First-principles data

MS-PBEl predicts that a (100)-oriented tetragonal Ir₂BaBAs surface in I4mm (11.9 Å film) has a work function of 3.54 eV.
r²SCAN gives the neutral O vacancy (V(O)) (next to 1 Fe and 1 Ta) in trigonal FeTa₂K₃O₉ in P-3m1 (30-atom cell, from the pure elements) a formation enthalpy of 0.95 eV.
r²SCAN gives trigonal Mg₅SrP₄ in P-3m1 a lattice parameter a of 4.222 Å and a c-axis length of 13.80 Å.
r2SCAN+SOC predicts that Ti replacing Sc (Ti(Sc)) (site 1 of 3) in monoclinic ZrSc₃ in C2/m (1 in 24) has a DOS near EF (about ±0.4 eV) of 1.468 states/eV per atom.